Calculated properties

compound  symmetry  case  theory  result
titanium trialuminide (TiAl3)  I4/mmm  Os diffusing by the vacancy mechanism, begun from Os on an Al site and an Al vacancy, lowest pair configuration with Os relocated to an Ti site  r²SCAN  Bader charge of Os (in the lowest state) -3.82 e; magnetic moment of Os (in the lowest state) 0 μB; relaxation volume (in the lowest state) -8.3 Å³; shortest Os-Al distance (in the lowest state) 2.55 Å; shortest Os-Ti distance (in the lowest state) 2.70 Å
molybdenum phosphide (MoP)  P-6m2  Os_Mo  r²SCAN  Bader charge of Os -0.04 e; magnetic moment of Os 0 μB; relaxation volume -1.4 Å³; shortest Os-P distance 2.46 Å; shortest Os-Mo distance 3.14 Å
niobium disilicide (NbSi2)  P6_222  Os diffusing by the vacancy mechanism, occupying the Nb lattice site, associated with a missing Nb atom  r²SCAN  Bader charge of Os (at the transition state) -1.08 e; magnetic moment of Os (at the transition state) 0 μB; relaxation volume (at the transition state) -2.4 Å³; shortest Os-Si distance (at the transition state) 2.54 Å; shortest Os-Nb distance (at the transition state) 3.15 Å
molybdenum (Mo)  Im-3m  Os diffusing by the vacancy mechanism, occupying the Mo lattice site, associated with a missing Mo atom  r²SCAN  Bader charge of Os (in the lowest state) -1.16 e; magnetic moment of Os (in the lowest state) 0 μB; relaxation volume (in the lowest state) -7.8 Å³; shortest Os-Mo distance (in the lowest state) 2.68 Å